Calculated properties

According to r2SCAN on HSE06 geometries, a nearest-neighbor C(O)–La(Hf) pair in monoclinic HfO2 in P21/c, no. 14 (charge 0, spin 1/2, on the O site with 4 Hf at a mean 2.20 Å, about C1 symmetry, nucleus: O with 1 C at 1.40 Å and 3 Hf at 2.21 to 2.38 Å, 1.4 Å from the atom with the most spin) has a quadrupole coupling eQVzz/h of ¹⁷O of -7.19 MHz and a net spin on the atom (in its Voronoi cell) of 0.180 electrons.
According to r2SCAN on HSE06 geometries, Ta(i) in alpha-Al2O3 (charge +1, spin 1, about S6 symmetry, nucleus: O with 4 Al at 1.84 to 1.98 Å, 4.29 Å from the atom with the most spin, mean of 6 alike) (remark: the sign means little, as η is near 1) has a quadrupole coupling eQVzz/h of ¹⁷O of 2.09 MHz.
At the r2SCAN on HSE06 geometries level, Pd(Zr) in monoclinic ZrO2 in P21/c, no. 14 (charge +2, spin 1, about C1 symmetry, nucleus: O with 4 Zr at 2.16 to 2.33 Å, 3.99 Å from the atom with the most spin) (remark: a lower, rearranged state exists) shows a quadrupole coupling eQVzz/h of ¹⁷O of -0.83 MHz and a net spin on the atom (in its Voronoi cell) of 0.031 electrons.